DFT results

Calculations on TaCl5 on the clean Ti-terminated TiN(111) surface (associative (non-dissociative) adsorption at 1.08 nm⁻²) with rev-vdW-DF2 (remark: at best metastable, as a reacted form is lower in r2SCAN+rVV10) yield a shortest bond from adsorbate Ta to surface Ti of 2.65 Å.